Calculated properties

## O interstitial defect in the vicinity of the orthorhombic Hf0.5Zr0.5O2(100)/a-SiO2 interface, 5.6 Å into the orthorhombic Hf0.5Zr0.5O2 from interface 2, bonded to 2 Hf + 1 O at charge 0, bonded to 2 Hf + 1 Zr at charge -2
DFT-r2SCAN results
remark: one site in one model; shallow levels aren't counted
stable charge with the Fermi level at the VBM of orthorhombic Hf0.5Zr0.5O2: 0.00 e
stable charge with the Fermi level at the CBM of orthorhombic Hf0.5Zr0.5O2: -2 e